First-principles data

crystal	space group	case	functional	remark	result
β-trisilicon tetranitride	-	vanadium-on-Si substitution, net spin 2 μB at charge -1 and 3 μB at charge -2	DD-r²SCAN	-	(-/2-) double acceptor level above the valence band 5.58 eV; (-/2-) double acceptor level below the conduction band 1.37 eV
the reaction 4/3 AlH3(N(CH3)3)(g) + IrCl(CO)3(g) → IrAl(s) + 1/3 AlCl3(g) + 4/3 N(CH3)3(g) + 3 CO(g) + 2 H2(g)	-	-	optB88-vdW//rev-vdW-DF2	this method missed its lab check, putting depositions too far uphill	electronic energy of reaction -0.72 eV; Gibbs free energy change at 200 °C for gaseous reactants and products each at 1 bar -3.55 eV; Gibbs free energy change at 300 °C for gaseous reactants and products each at 1 bar -4.09 eV; Gibbs free energy change at 400 °C for gaseous reactants and products each at 1 bar -4.63 eV
[Co(C6H5N3)(H2O)5]²⁺ in aqueous solution	-	octahedral, quartet, ligand bound by 1 ring N, protonated at ring N; ligand, in any protonation state: benzotriazole	ωB97M-V/SMD//B3LYP-D4 with no outer waters	-	Co partial atomic charge (IAO) 1.42 e; intrinsic atomic orbital charge on the benzotriazole ligand 0.14 e; average IAO charge per water ligand 0.09 e; maximum hydrogen IAO charge 0.435 e; integrated spin density on Co 2.79
monoclinic HfO2	P21/c	vacancy of Hf next to interstitial H, charge -3, atom: O with 3 Hf at 2.03 to 2.15 Å, 2.4 Å from the defect	r2SCAN meta-GGA	-	net Bader charge on O in the ground state -1.30 e; shift in the QTAIM atomic charge of O from its value in the defect-free crystal 0.05 e
PH3 adsorbed on amorphous SiO2 with 2.1 OSiMe3 and 2.1 OH per nm²	-	coverage 0.69 per nm², intact	r²SCAN+rVV10	one small patch, and a learned potential made the glass; the surface is metastable, as it has a lower form	sum of the net atomic Bader charges over the adsorbate 0.02 e; adsorption-induced change in vacuum level, ΔE_vac 0.04 eV
amorphous In-Ga-Zn-O (In:Ga:Zn = 3:1:2)	-	O atom (bonded to 3 In and 1 Zn at 2.09 to 2.18 Å), defect-free, quenched sample 7	r²SCAN with semicore states	such values missed their lab check; a learned potential made the glass; the sign means little, as η is near 1	¹⁷O QCC (C_Q) -1.62 MHz
InGaZnO4 in the amorphous phase	-	O atom (neighbours Ga at 1.83 Å (which has 4 O), Zn at 1.89 Å (4 O), Zn at 2.05 Å (5 O)), defect-free, quenched sample 6, 1 eV broadening, energy scale calibrated to ZnO's measured peak	LAK with a full core hole on r²SCAN geometries	such values missed their lab check; a learned potential made the glass	oxygen K-edge XAS onset (0.25 Mb cross-section threshold) 532.08 eV; O K-edge XAS centroid (528–548 eV) 538.60 eV; E_peak (O K-edge XAS, peak 1 of 2) 535.0 eV; photon energy of O K-edge absorption peak 2 of 2 537.4 eV
Ru(0001) (clean surface)	-	reaction [C2H3O2]* + Hf(NEtMe)4 → NEtMe* + [C2H3O2]Hf(NEtMe)3* (Hf(NEtMe)4 = tetrakis(ethylmethylamido)hafnium) at a full inhibitor layer of acetic acid (bound by AcOH → C2H3O2* + ½ H2; 7.6 per nm²), 1.57 nm² cell	optB88-vdW//r²SCAN+rVV10	not checked against measurements; a surface atom is drawn up, over an unknown barrier; from a constrained structure, not a true saddle	apparent activation energy relative to the separated reactants 5.50 eV; reaction barrier from the adsorbed state 6.42 eV
Mo(110) (clean surface)	-	reaction Hf(NMe2)4 → Hf(NMe2)3* + NMe2* (Hf(NMe2)4 = tetrakis(dimethylamido)hafnium), 1.12 nm² cell	r²SCAN+rVV10	-	Hf–N separation at the saddle point for the bond that breaks 2.89 Å; lower bound on the magnitude of the imaginary vibrational frequency at the transition state 40 cm⁻¹
α-PbO2-type TiO2 with 4 F for O and 1 Ti vacancy in 16 formula units	-	lowest arrangement found, stress-free, space group C2	r²SCAN+rVV10	not checked against measurements; the α-PbO2-type cell's phonons weren't tested	average bond length dav of Ti 1.934 Å; Ti-site ECoN 5.5
clean m-ZrO2(-111)	-	C atom (in C3H9Si; bonded to 3 H and Si; one of 3 alike) of the adsorbed product of the step SiMe3(NMe2) → SiMe3* + NMe2*, coverage 0.75 per nm²	r²SCAN on r²SCAN+rVV10 geometries	the product may have lower forms	C Bader charge (ground state) -0.78 e; QTAIM charge of C in the presence of the core hole, including the hole's charge -1.42 e; number of electrons gained by the adsorbate on core-hole formation from Bader analysis, which overestimates the charge transfer 0.13; difference between the highest and lowest initial-state C 1s shifts of like atoms 0.11 eV
Ti(C2H4)F3* → TiF3* + C2H4* on Al-terminated γ-TiAl(110)	-	-	harmonic transition-state theory on r²SCAN+rVV10//rev-vdW-DF2	the same calculation in rev-vdW-DF2 missed its lab check on barriers; the energy of spin polarization is rev-vdW-DF2's; the slab's lower magnetic state isn't used	log10 of the backward rate constant in site⁻¹ s⁻¹ at 300 °C and unit coverages 11.1
Pca2₁ Hf0.5Zr0.5O2 with Ge on 6.25% and Ti on 6.25% of the cation sites	-	stress-free, one quasi-random Hf14Zr14Ge2Ti2O64 cell, single domain, axis 1 the long one and 3 along the polarization as counted from fluorite	r2SCAN meta-GGA	not checked against measurements	elastic stiffness constant C11 178 GPa; elastic stiffness constant C22 358 GPa; elastic stiffness constant C33 348 GPa; elastic stiffness constant C23 110 GPa; elastic stiffness constant C13 23 GPa; elastic stiffness constant C12 71 GPa
H–Si(100)(2×1) with one Si–H bond per dimer atom	-	band of the antisymmetric Ru-C stretch of CH bonded to two C and Ru (mixed with the skeletal bend at CH bonded to two C and Ru; one mode per cell) at the reacting site after the step Si-H* + RuCp2 → Si-Ru(C5H5)* + CpH, 1.2 nm² cell	r²SCAN+rVV10	not checked against measurements; this method's intensities are noisy on Si and Ge, and weak ones by twofold or more; the product may have lower forms	IR band intensity per simulation cell (electric field along the surface normal) 1.8 km/mol
isolated system of one neutral aluminum atom and one neutral strontium atom	-	lowest electronic state found, head-on collision, by centre-of-mass energy	scalar-relativistic Hartree-Fock	not checked against measurements	minimum internuclear distance at a collision energy of 1000 eV 0.506 Å; minimum internuclear distance at a collision energy of 3000 eV 0.3297 Å
rutile germanium oxide	-	-	r2SCAN meta-GGA	-	on-site spring constant k_min of germanium in the most compliant direction 23.8 eV/Å²; on-site force constant of Ge along the intermediate principal axis 25.5 eV/Å²; on-site force constant of Ge along the stiffest direction 39.6 eV/Å²
gas-phase dissociative electron attachment e⁻ + PhCF3 → C7H5F2⁻ (SMILES F[C](F)c1ccccc1) + F	-	parent molecule: trifluoromethylbenzene	PBE0-D3(BJ)//ωB97X-D3(BJ)	not checked against measurements	Eth (thermochemical, 0 K) 4.00 eV
gaseous GaH3(OMe2)	-	name: (dimethyl ether)trihydridogallium	CCSD(T)//ωB97X-D3(BJ)	not checked against measurements; the ion is at best metastable	VDE of the anion (dissociated into weakly bound fragments) 1.08 eV
bulk In2O3	Ia-3	etch reaction 1/2 In2O3(s) + 3 HCl(g) + DME(g) → InCl3(DME)(g) + 1.5 H2O(g) (DME = 1,2-dimethoxyethane)	rev-vdW-DF2//r²SCAN+rVV10	only r2SCAN+rVV10 has a lab check's verdict; the last uptake includes an O atom's return to its site	overall reaction energy per atom removed -1.41 eV
SiMe3(OMe) adsorbed on bare anatase TiO2(101)	-	coverage 0.86 per nm², intact	r²SCAN+rVV10	-	shortest bond length between an O atom of the adsorbate and an Ti atom of the surface 2.27 Å; largest Si-O bond length change, adsorbed minus free molecule 0.059 Å; largest C-O bond length change, adsorbed minus free molecule 0.040 Å; largest Si-C bond length change, adsorbed minus free molecule -0.011 Å
AlMgY	P-62m	r2SCAN structure	LAK	-	ρ₀λ product along a (constant mean free path approximation) 115 ×10⁻¹⁶ Ω m²; product of bulk resistivity and electron mean free path for current along c, with constant mean free path 41.2 ×10⁻¹⁶ Ω m²; product of bulk resistivity and electron mean free path ρ0λ (constant λ, conductivity averaged over directions) 72.0 ×10⁻¹⁶ Ω m²
N vacancy near the interface of Si3N4 deposited on the polar faces of GaN	-	3.3 Å into the GaN from interface 2, the N face, (000-1), of GaN against Si3N4, at a site bonded to 4 Ga	HSE06 hybrid DFT	one site in one model; this method missed its lab check	optical (vertical) defect level for charge +1 → 0, referenced to the valence band edge of GaN 3.70 eV; Franck-Condon shift in the final state of the +1 → 0 charge transition 0.80 eV; optical (vertical) defect level for charge 0 → +1, referenced to the valence band edge of GaN 2.10 eV; Franck-Condon shift in the final state of the 0 → +1 charge transition 0.81 eV; ΔQ between the relaxed geometries of charge states +1 and 0 3.8 amu^½ Å
Ga2O3 in the amorphous phase	-	Ga atom (bonded to 4 O; 2.46 Å from the defect) at an O vacancy (charge 0; the missing O was bonded to 3 Ga; nearest metals Ga at 1.2 Å, Ga at 1.9 Å, Ga at 2.5 Å, Ga at 3.3 Å and Ga at 3.4 Å)	r2SCAN meta-GGA	not checked against measurements; a learned potential made the glass; includes a lasting rearrangement of the glass; with the core hole its sign may differ	initial-state Ga 1s core-level binding energy shift relative to the Ga average in the defect-free film 0.59 eV; initial-state Ga 1s core-level shift (CLS) from the same atom's binding energy in the pristine structure 0.33 eV
gaseous RhCp(thf)	-	name: (cyclopentadienyl)(tetrahydrofuran)rhodium	ωB97M-V//ωB97X-D3(BJ)	-	Rh 4d character of the orbital vacated on vertical ionization 48 %; C 2p character of the orbital vacated on vertical ionization 39 %; Rh 5s character of the orbital vacated on vertical ionization 8 %; r_rms of the orbital vacated on vertical ionisation 1.8 Å